r²SCAN ΔSCF on r²SCAN+rVV10 geometries run on hydroxylated m-HfO2(001) at a bridging OH coverage of 7.6 nm⁻², C atom (bonded to 3 F and C; C-F 1.32 to 1.38 Å, C-C 1.56 Å) of intact adsorbed hexafluoroacetylacetone (enol), θ = 0.95 nm⁻² (remark: its lab check passed, but had no case like this; at best metastable, as a reacted form is lower) finished: core-level C 1s binding energy (from the vacuum level of the adsorbate-free surface, calibrated to one measured line) = 297.80 eV
transition-state theory on ωB97M-V//r²SCAN+rVV10 run on α-cristobalite SiO2(101) terminated by 4.9 non-geminal single silanol groups per nm², reaction O-H* + SbBr3 → O-SbBr2* + HBr (first ligand exchange), A = 1.63 nm² per surface cell (remark: r2SCAN+rVV10 missed its lab check on barriers; a higher saddle may lie on the way; the products lie above the transition state) finished: log10 of the rate constant of crossing the barrier in s⁻¹ (from the adsorbed state, 300 °C) = 5.5, log10 of the rate constant of crossing the barrier in s⁻¹ (from the adsorbed state, 400 °C) = 6.5